| Compound | Space group | Case | Method | Remark | Formation energy E_f [eV] |
|---|---|---|---|---|---|
| rhombohedral Sb | R-3m, #166 | neutral interstitial N, 32-atom simulation cell, with respect to the elemental phases | MACE-MPA-0 (machine-learned potential) | - | 2.15 |
| tantalum molybdenum selenide TaMoSe4 | P-6m2, #187 | neutral Mo on the Ta site, biaxially strained by -0.75% in the (0001) plane, supercell of 24 atoms, pure-element chemical potentials | optB88-vdW | doubtful: it includes the strain energy of another functional's geometry | 0.32 |
| RuAl2 intermetallic | I4/mmm, #139 | neutral Al on the Ru site, 27-atom host supercell, Al-rich regime | PBEsol | doubtful: it includes the strain energy of another functional's geometry | 0.47 |
| beta-Si3N4 | - | neutral vacant Si site, 42-atom host supercell, Si-rich regime | PBE | doubtful: it includes the strain energy of another functional's geometry | 11.41 |
| SiGe | Imm2, #44 | neutral vacant Ge site, (110) biaxial strain ε = +1.2%, 32-atom cell, Si-rich limit | PET-OMAD-S (machine-learned potential) | - | 3.28 |
| Sn3SiGe4 | P3m1 | neutral Sn vacancy (site 1 of 3), 32-atom cell, from the pure elements | PET-OMat-S (machine-learned potential) | - | 1.73 |
| Ta3Ge2Si4 | C2, #5 | neutral vacant Si site (next to 5 Si and 5 Ta), 27-atom simulation cell, with respect to the elemental phases | PBE | - | 2.09 |
| CaMgGe2Si2 | R3m, #160 | neutral interstitial C, 24-atom simulation cell, with respect to the elemental phases | PET-OMAD-S (machine-learned potential) | - | 2.00 |
| YLuSi2O7 | C2 | neutral Si vacancy, 33-atom cell, from the pure elements | r2SCAN | doubtful: it includes the strain energy of another functional's geometry | 16.06 |
| lithium tantalum niobium oxide Li2TaNbO6 | R3, #146 | neutral vacant Ta site, 40-atom simulation cell, with respect to the elemental phases | r2SCAN | doubtful: it includes the strain energy of another functional's geometry | 17.53 |
| hafnium zirconium carbide HfZrC2 | P4/mmm, #123 | neutral vacant C site (next to 4 Hf and 2 Zr), 32-atom simulation cell, with respect to the elemental phases | PBE | - | 1.28 |
| Co3Al2GeO8 | Imm2, #44 | neutral vacant Co site (4-fold site), 28-atom simulation cell, with respect to the elemental phases | LDA | doubtful: it includes the strain energy of another functional's geometry | 0.11 |
| MoSTe | P-3m1 | neutral Mo-on-Te antisite, under +3% of biaxial strain in the (0001) plane (on the ordered crystal's own axes), 24-atom cell, from the pure elements | AM05 | doubtful: it includes the strain energy of another functional's geometry | 4.38 |
| rock-salt ZrN | Fm-3m, #225 | neutral vacant N site, 32-atom host supercell, N-rich regime | LDA | doubtful: it includes the strain energy of another functional's geometry | 3.99 |
| rock-salt HfN | Fm-3m | neutral Hf vacancy, 32-atom cell, N-rich | PBEsol | doubtful | -1.28 |
| Ge3Si | C2/m, #12 | neutral vacant Si site, (11-20) biaxial strain ε = +1%, 32-atom cell, Si-rich limit | LDA | doubtful | 2.25 |
| ZrTiSi4 | F222 | neutral Zr vacancy, 36-atom cell, from the pure elements | MACE-MPA-0 (machine-learned potential) | - | 3.21 |
| gamma-CuI | F-43m | neutral Cu-on-I antisite, 32-atom cell, Cu-rich | PBE | - | 2.74 |
| PtSSe | C2/m, #12 | neutral vacant Se site, 36-atom simulation cell, with respect to the elemental phases | PBE+D3(BJ) | - | 1.99 |
| barium palladium arsenide BaPd2As2 | P2/m, #10 | neutral vacant Pd site, 30-atom simulation cell, with respect to the elemental phases | PET-OMat-S (machine-learned potential) | doubtful: it relaxed to a cell whose proportions differ from the given one's by over 8% | 1.03 |
| WMoP3As | Cm, #8 | neutral vacant Mo site, 36-atom simulation cell, with respect to the elemental phases | r2SCAN | doubtful: it includes the strain energy of another functional's geometry | 3.22 |
| MoSi2C3 | P3m1 | neutral Si vacancy (site 4 of 4), 48-atom cell, from the pure elements | LDA | doubtful: it includes the strain energy of another functional's geometry | 6.00 |
| YSi2TaO8 | I-4m2 | neutral O vacancy (site 1 of 2), 36-atom cell, from the pure elements | MACE-MPA-0 (machine-learned potential) | - | 5.69 |
| InGa2As2Sb | P3m1, #156 | neutral In on the As site (next to 1 Ga and 3 In), 24-atom simulation cell, with respect to the elemental phases | PET-OMAD-S (machine-learned potential) | - | 1.96 |
| Ge5SiN8 | Pm, #6 | neutral vacant N site (site 7 of 8), 28-atom simulation cell, with respect to the elemental phases | PET-OMat-S (machine-learned potential) | - | 2.31 |
| tungsten boride W2B | I4/mcm, #140 | neutral vacant W site, 24-atom host supercell, W-rich regime | MACE-MPA-0 (machine-learned potential) | - | 2.94 |
| GeSiN2O | Cm, #8 | neutral interstitial Cu, 30-atom simulation cell, with respect to the elemental phases | PBE | - | 3.00 |
| Ga2PAs | P3m1, #156 | neutral As self-interstitial, 36-atom simulation cell, with respect to the elemental phases | r2SCAN | doubtful: it includes the strain energy of another functional's geometry | 3.76 |
| In5P2As2Sb | Cm, #8 | neutral vacant In site (site 5 of 5), 30-atom simulation cell, with respect to the elemental phases | PBE+D3(BJ) | doubtful: it includes the strain energy of another functional's geometry | 1.14 |
| SnSi3Ge4 | P3m1, #156 | neutral interstitial F, 32-atom simulation cell, with respect to the elemental phases | PET-MAD-S 1.6 (machine-learned potential) | - | -2.63 |
| GeSi3O8 | C2/m, #12 | neutral vacant O site (site 1 of 3), 36-atom simulation cell, with respect to the elemental phases | PBEsol | - | 5.37 |
| Mn | Fm-3m, #225 | neutral Mn self-interstitial, 27-atom simulation cell, with respect to the elemental phases | MEAM (force field) | - | 2.68 |